DFT results

1. Ge5Sb3 [No. 221]: vdW-DF average volume per atom 26 Å3/atom
2. Cd2InKSeTe3 [No. 8]: r2SCAN+D3(BJ)-ATM average volume per atom 34 Å3/atom
3. Pt6TaV [No. 65]: PBEsol average volume per atom 15 Å3/atom
4. GaInPSb [No. 156]: SCAN+rVV10 average volume per atom 27 Å3/atom
5. Mo5Al [Cmmm]: r2SCAN-L average volume per atom 16 Å3/atom
6. Ga3GeLa2 [No. 25]: PBEsol average volume per atom 23 Å3/atom
7. As4In5Sb [No. 160]: LDA average volume per atom 29 Å3/atom
8. Al5Pt [No. 140]: r2SCAN+SOC average volume per atom 17 Å3/atom